Simulation summary

Calculations on a hole in corundum Ga2O3 at strains of +1% and +1% with HSE with exact exchange tuned to Koopmans' condition for each design yield a polaron self-trapping energy of 0.723 eV, an activation energy for hopping of 0.107 eV, an optical ionization energy of 2.32 eV and an energy left behind after the hole's departure of 0.000 eV.
Calculations on a hole in rutile SnO2 under strains of +1.3% and −2.2% with HSE with exact exchange tuned to Koopmans' condition for each design yield a polaron self-trapping energy of 0.277 eV, an activation energy for hopping of 0.366 eV, an optical ionization energy of 1.71 eV and an energy left behind after the hole's departure of 0.000 eV.